* WCr2 (space group P63/mmc), (10-10) surface, 4.1 Å film: r²SCAN+rVV10 electron work function 4.74 eV
* SrAuSbSe3 (010) surface (space group P21/m), film thickness 8.0 Å: HISS computed minimum direct band gap 1.840 eV
* sodium tellurite (space group P21/c), point defect P_O (site 3 of 3), 1-in-24 replacement: r2SCAN total magnetization of the cell 1 Bohr magnetons, largest single-site spin moment (m_max) 0.478 Bohr magnetons
* WRh (space group P4/mmm), (110) surface, 7.7 Å film: LDA electron work function 4.96 eV
* CaCo2B2N (100) surface (space group I4/mmm), film thickness 5.1 Å: r²SCAN+rVV10 computed VBM–CBM gap 0.00 eV
* Ca8As5P (space group I-4), neutral point defect V_Ca (site 1 of 2), supercell size: 28 atoms: HSE06 D(E) averaged from about 0.4 eV below to about 0.4 eV above EF 0.403 states/eV per atom
* Rb2Na4AsP (space group Pmm2): r2SCAN electron effective mass m* 0.13 m_0
* Ag3Hg2In3Te6Se2 (space group P1): HISS average volume per atom 32.4 Å3/atom
* Rb2KCu3As2 (space group R-3m), neutral point defect V_Rb, 32-atom cell, chemical potentials of the pure elements: PBEsol formation energy E_f 1.35 eV
* Sc4GaAl3N8 (space group Cm), neutral point defect Ga_i, 32-atom cell, chemical potentials of the pure elements: MS-PBEl (remark: doubtful: it includes the strain energy of another functional's geometry) formation energy E_f 5.86 eV
* Sr2Pt3Zn6 (space group P-62m), (10-10) surface, 13.3 Å film: SG4 electron work function 3.14 eV
* RuAl2 (space group I4/mmm), point defect Nb_Al, 1-in-18 replacement: r2SCAN (remark: doubtful: the moment doesn't fit the electron count, so bands are partly filled on this k-mesh) total magnetization of the cell 1.482 Bohr magnetons, largest single-site spin moment (m_max) 0.402 Bohr magnetons